PtSn4S9Se (space group #8), Br-on-S substitution (BrS) (site 9 of 9), 11.1% Br by r²SCAN+D3(BJ) → a-axis length 22.36 Å, lattice constant b 3.694 Å, c lattice constant 8.901 Å, average nearest-neighbor distance at the 3-coordinate dopant site 2.883 Å, relative change in mean atomic volume 4.846 %
TiCaSb2 (space group #160) by MGGAC → near-Fermi-level density of states (DOS, window half-width ≈ 0.2 eV) 0.347 states/eV per atom, mean Fermi speed 3.855 10⁵ m/s
T′-La2CuO4 (space group I4/mmm), B substituting for Cu, 1 in 5 by r²SCAN → energy of substitution -3.91 eV
Hf5Ge3 (space group P63/mcm), Ag substituting for Hf (8-fold site), 1 in 20 by rSCAN (remark: doubtful: it includes the strain energy of another functional's geometry) → energy of substitution 1.99 eV
V3Nb5C3N5 (space group #156), O-on-C substitution (O_C) (next to 6 V), 16.7% O by r²SCAN → a-axis length 2.917 Å, c lattice constant 22.27 Å, average nearest-neighbor distance at the 6-coordinate dopant site 2.161 Å, relative change in mean atomic volume -0.102 %
ordered Zr0.5Ti0.5O2(001) surface (space group #4), 15.3 Å film by r²SCAN → nearest-neighbor distance averaged over all atoms 1.946 Å, distance between the top and bottom atomic planes of the slab 15.02 Å, shortest interatomic distance d_min 1.802 Å
YScMn2CSi2 (space group Cm), (010) surface, 9.2 Å film by optB88-vdW → WF 3.77 eV
ordered GeTe0.25Se0.75 (space group #221) by r²SCAN+rVV10 → calculated bandgap 0.00 eV
Al6PtY2Ge4 (space group #166) by r²SCAN+rVV10 → near-Fermi-level density of states (DOS, window half-width ≈ 0.4 eV) 0.211 states/eV per atom
Cu3Ag2Co (space group #164) by r²SCAN → polycrystalline shear wave velocity 2.143 km/s, elastic Debye temperature θD 301.5 K
NiBa2N2(001) surface (space group #139), 18.9 Å film by PBEsol → WF 1.47 eV
MgHfIr2 (space group P4/mmm), Cd substituting for Mg, 1 in 8 by HSE06 (remark: doubtful: it includes the strain energy of another functional's geometry) → energy of substitution 1.27 eV
GaS (gallium(II) sulfide) (space group #166), Rh-on-Ga substitution (RhGa), 1 in 14 by r²SCAN+rVV10 → net spin magnetisation per cell 2 μ_B, max. atomic spin moment ms 1.078 μ_B
YWN3 (space group R3c), neutral Y vacancy, 40-atom cell by r²SCAN → calculated maximum gap around the Fermi energy 1.426 eV, calculated E_LUMO − E_HOMO 0.046 eV
Al2Zr3HfC2 (space group #156), neutral vacant Al site (VAl) (next to 6 Al and 6 Zr), 32-atom cell, from the pure elements by PET-OMAD-S (machine-learned potential) → defect formation enthalpy ΔHf 2.25 eV
MgV2O6 (magnesium metavanadate) (space group #15), (001) face, 8.1 Å film by r²SCAN+rVV10 → specific surface energy 1.05 J m⁻²
Ca2O2Cl3 (space group C2/m) by r²SCAN → ΔHf -2.09 eV atom⁻¹
SrAl4O7 (strontium dialuminate) (space group #15), Zr-on-Al substitution (ZrAl) (site 1 of 2), 1 in 8 by DD-r²SCANH → calculated maximum gap around the Fermi energy 4.995 eV, calculated E_LUMO − E_HOMO 2.998 eV, net spin magnetisation per cell 1 μ_B; vs measured: SrAl4O7 (C2/c): optical gap 5.11 eV (powder, doped with 15% Dy3+, combustion synthesis, UV absorption)
HgGeSe (space group #31) by r²SCAN (remark: doubtful: it relaxed to a cell whose proportions differ from the given one's by over 8%) → ΔHf -0.10 eV atom⁻¹
ordered CaMg1.5Zn0.5 (space group #166), In-on-Zn substitution (InZn), 1 in 4 by PET-MAD-S 1.6 (machine-learned potential) → energy of substitution -0.77 eV
NpI3 (neptunium triiodide) (space group #176) by r²SCAN (remark: not the ground state) → max. atomic spin moment ms 3.915 μ_B
HfGe2Si3N8 (space group C2/m), In substituting for Si (6-fold site), 1 in 6 by MS1 (remark: doubtful) → net spin magnetisation per cell 1 μ_B, max. atomic spin moment ms 0.138 μ_B
AlZnMg3 (space group #12) by r²SCAN → shortest interatomic distance d_min 2.652 Å
ordered Sn0.25Ge0.6875Si0.0625 (space group #156), neutral vacant Sn site (VSn) (site 2 of 4), 48-atom cell by HSE03 → near-Fermi-level density of states (DOS, window half-width ≈ 0.4 eV) 0.132 states/eV per atom
Al3B2P5 (space group #160), neutral vacant B site (VB) (site 2 of 2), 30-atom cell by HSE06 (remark: doubtful: a hybrid seldom loses a moment, so this one has probably kept a false state from its start) → calculated maximum gap around the Fermi energy 1.136 eV, calculated E_LUMO − E_HOMO 0.000 eV, net spin magnetisation per cell 0.000 μ_B, max. atomic spin moment ms 0.002 μ_B
AgBr3 (space group R-3m), (11-20) surface, 8.4 Å film by SCAN → ionization potential 6.62 eV
ordered NbAs0.375P0.625 (space group #38), Si-on-P substitution (SiP) (site 4 of 4), 1 in 10 by r²SCAN → a-axis length 3.402 Å, lattice constant b 6.758 Å, c lattice constant 23.16 Å, average nearest-neighbor distance at the 6-coordinate dopant site 2.581 Å, relative change in mean atomic volume 0.329 %
Nb6VPd (space group I4/mmm), (100) surface, 9.1 Å film by optB88-vdW → near-Fermi-level density of states (DOS, window half-width ≈ 0.2 eV) 1.126 states/eV per atom
Ga3PAs2 (space group #21), Sn-on-Ga substitution (SnGa) (next to 2 As and 2 P), 16.7% Sn by PBEsol → calculated maximum gap around the Fermi energy 0.335 eV, calculated E_LUMO − E_HOMO 0.000 eV
RuLuNaH6 (space group #216), neutral vacant Lu site (VLu), 36-atom cell by mBJ → net spin magnetisation per cell 3 μ_B, max. atomic spin moment ms 0.610 μ_B
Al3Ga2O8(100) surface (space group #12), 4.5 Å film by HSE06 → near-Fermi-level density of states (DOS, window half-width ≈ 0.2 eV) 0.384 states/eV per atom
CaPtSi (space group P21/c), (010) surface, 5.7 Å film by r²SCAN → near-Fermi-level density of states (DOS, window half-width ≈ 0.2 eV) 0.405 states/eV per atom